PBEsol on r²SCAN+rVV10 geometries predicts that a vacuum-separated ZrO2 (110) slab containing 8 cation planes and constructed from the non-centrosymmetric orthorhombic structure (space group Pca2_1) (polarization along c, NH3 adsorbed on both sides, 3 per side per 37 Å² surface cell) (remark: not checked against measurements) has a surface energy σ (mean of both faces, relative to the crystal and free NH3 at 0 K) of 0.2 J m⁻², an energy measured from the monoclinic (P21/c) bulk and a reservoir of free NH3 at 0 K of 108.4 meV per cation, a bulk energy difference ΔE, parent phase minus monoclinic (P21/c) phase of 52.3 meV per cation and a total-energy change on adsorption per NH3 added to the pristine slab (negative if stabilizing) of -1.031 eV.
r²SCAN on r²SCAN+rVV10 geometries gives an unsupported (101) nanosheet comprising 6 cationic layers of t-HfO2 (P42/nmc) (indices for (a, b, c) = (3.6, 3.6, 5.2) Å, 2 H2O(ads) per 45 Å² on each side) (remark: the same calculation in r2SCAN+rVV10 missed its lab check) a surface energy σ (mean of both faces, relative to the crystal and free H2O at 0 K) of 0.2 J m⁻² and a total-energy change on adsorption per H2O added to the pristine slab (negative if stabilizing) of -1.497 eV.
r²SCAN+rVV10 predicts that a vacuum-separated Hf0.5Zr0.5O2 (010) slab containing 6 cation planes and constructed from the non-centrosymmetric orthorhombic structure (space group Pca2_1) (polar axis: c, cation order: alternating Hf/Zr planes, added O (as peroxide): 1 per face per 27 Å² cell) (remark: not checked against measurements) has a surface energy σ (mean of both faces, relative to the crystal and free O2 at 0 K) of 2.2 J m⁻², an energy measured from the monoclinic (P21/c) bulk and a reservoir of free O2 at 0 K of 651.6 meV per cation, a bulk energy difference ΔE, parent phase minus monoclinic (P21/c) phase of 38.7 meV per cation, a peroxide formation energy per added O, referenced to the clean slab and O2 (negative = exothermic) of 0.028 eV, an absolute vacuum-level difference between the two surfaces of 0.11 eV and an ionisation potential shift relative to the clean slab (measured from the bulk valence band maximum, averaged over the two faces) of 0.00 eV.